formula; symmetry; case; functional; calculated largest eigenvalue gap in the neighborhood of the Fermi level [eV]; calculated energy separation between the highest filled and lowest empty states [eV]
magnesium indium tin oxide MgIn2SnO6; R3, rhombohedral; -; N12-SX; 3.632; 3.632
SnCdSiO5; C2/c, monoclinic; -; hybrid DFT (HSE06); 4.177; 4.177
SrSiO3; Pm-3m, cubic; -; DD-PBE0+SOC; 5.714; 5.714
Ge5Si; P2/m, monoclinic; C atom occupying a Si lattice site (CSi), on 1 of 8 sublattice sites; hybrid DFT (HSE06); 0.758; 0.758
rubidium thorium lead sulfide Rb2ThPbS4; P2/m, monoclinic; -; hybrid DFT (HSE06); 2.615; 2.615
indium gallium aluminum phosphide In3GaAl3P7; Cm, monoclinic; neutral In-on-Al antisite (InAl) (site 2 of 3), supercell size: 42 atoms; hybrid DFT (HSE06); 1.883; 1.883
CaC2N2S2; P-1, triclinic; -; r2SCAN-L; 3.678; 3.678
MgZn3Se3Te; P3m1; -; GAM; 0.825; 0.825